AlEt3 adsorbed on fluorinated α-Al2O3(0001), with 15.3 bridging F per nm², coverage 0.73 per nm², intact by HSE06-D3//r2SCAN+rVV10 (remark: not checked against measurements; counts from the monomer, though the vapour can be largely dimers) => binding energy to the surface (negative if bound) -0.69 eV
trisilylamine adsorbed on Si0.5Ge0.5(100)-(2×1), with one H on each dimer atom, coverage 0.82 per nm², intact by r2SCAN+rVV10 (remark: not checked against measurements; one random arrangement of the alloy) => binding energy to the surface (negative if bound) -0.44 eV
EtSH adsorbed on amorphous SiO2 with 2.1 OSiMe3 and 2.1 OH per nm², coverage 0.69 per nm², intact by HSE06-D3//r2SCAN+rVV10 (remark: not checked against measurements; distant slab atoms move, so it may depend on the cell's size; one small patch, and a learned potential made the glass; the surface is metastable, as it has a lower form) => binding energy to the surface (negative if bound) -0.53 eV
SiMe3(NHSiMe3) adsorbed on bare TiN(100), coverage 0.86 per nm², intact by r2SCAN+rVV10 (remark: this method missed its lab check) => binding energy to the surface (negative if bound) -1.00 eV
CoCp2 adsorbed on bare monoclinic ZrO2(-111), coverage 0.75 per nm², intact by rev-vdW-DF2//r2SCAN+rVV10 (remark: not checked against measurements) => binding energy to the surface (negative if bound) -0.90 eV
AlH$_{2}$(hfac) adsorbed on the Ru(0001) surface, hfac: hexafluoroacetylacetonate by optB88-vdW//rev-vdW-DF2 (remark: the same calculation in rev-vdW-DF2 missed its lab check; some starts fell apart, so it may be short-lived) => ΔE$_{ads}$ (negative for stable adsorption) -3.70 eV, ΔE$_{f}$ (vs. Al(s), H$_{2}$O(g), CH$_{4}$(g), HF(g), H$_{2}$(g)) 4.61 eV
atomic F adsorbed on bare Ge(111), with adatoms and rest atoms (2×2), coverage 0.60 per nm² by rev-vdW-DF2//r2SCAN+rVV10 (remark: the same calculation in r2SCAN+rVV10 missed its lab check; the gap nearly closes, so it's sensitive to the cell and method) => binding energy to the surface (negative if bound) -4.45 eV, energy of adsorption from half an isolated F$_{2}$ molecule -3.27 eV
atomic H adsorbed on hydroxylated monoclinic HfO2(-111), with 2.3 terminal OH, 2.3 bridging OH and 2.3 H2O per nm², coverage 0.76 per nm² by r2SCAN+rVV10 (remark: not checked against measurements) => binding energy to the surface (negative if bound) -0.60 eV, energy of adsorption from half an isolated H$_{2}$ molecule 1.74 eV
GaEt3 adsorbed on bare wurtzite ZnO(10-10), coverage 0.75 per nm², intact by HSE06-D3//r2SCAN+rVV10 (remark: not checked against measurements) => binding energy to the surface (negative if bound) -2.17 eV
NH$_{2}$/In$_{0.5}$Ga$_{0.5}$As(110), clean surface, coverage 0.69 per nm², intact by rev-vdW-DF2//r2SCAN+rVV10 (remark: the same calculation in r2SCAN+rVV10 missed its lab check; the alloy is an ordered stand-in) => binding energy to the surface (negative if bound) -1.87 eV
atomic F on H/Si(111) with a single H bonded to each top Si atom, coverage 0.87 per nm² by HSE06-D3//r2SCAN+rVV10 (remark: not checked against measurements; a bond of the surface opens) => binding energy to the surface (negative if bound) -3.13 eV, energy of adsorption from half an isolated F$_{2}$ molecule -2.36 eV
SiCl$_{2}$F$_{2}$ adsorbate on Ru/Si-terminated RuSi(110) in the CsCl structure by rev-vdW-DF2 (remark: this method missed its lab check) => ΔE$_{ads}$ (negative for stable adsorption) -0.33 eV, E$_{form}$ using HF, SiH$_{4}$, HCl and H$_{2}$ gases as references -4.47 eV
BuPO3H2 adsorbed on bare Cu(111), coverage 0.67 per nm², intact by r2SCAN+rVV10 (remark: this method missed its lab check) => binding energy to the surface (negative if bound) -1.35 eV
CH3F adsorbed on Al-terminated RuAl(100) by r2SCAN+rVV10//rev-vdW-DF2 (remark: the same calculation in rev-vdW-DF2 missed its lab check) => ΔE$_{ads}$ (negative for stable adsorption) -0.37 eV, ΔE$_{form}$ with CH$_{4}$, HF and H$_{2}$ gases as the energy reference 0.83 eV
SiCl$_{4}$ on bare NiSi(010), Miller indices referred to the Pnma cell with b as the short axis, coverage 0.89 per nm², intact by RPA@PBEsol//r2SCAN+rVV10 (remark: not checked against measurements; the thin slab distorts; the surface is metastable, as it has a lower form; at best metastable, as a reacted form is lower in r2SCAN+rVV10) => binding energy to the surface (negative if bound) -0.86 eV
CH$_{3}$/β-Si$_{3}$N$_{4}$(0001) with 6.0 NH$_{2}$ and 6.0 NH per nm², coverage 0.67 per nm², intact by HSE06-D3//r2SCAN+rVV10 (remark: not checked against measurements) => binding energy to the surface (negative if bound) -0.17 eV